Simulation summary

r2SCAN+rVV10 on rescaled r2SCAN geometries gives the V_Si–F complex in NiSi2 in Fm-3m (F coordination: 1 Si + 1 Ni) (remark: not checked against measurements) a binding energy of interstitial F to the vacancy (positive if they attract, without zero-point energy) of 1.14 eV and a binding energy of interstitial F to the vacancy (positive if they attract, with zero-point energy from r2SCAN) of 1.11 eV.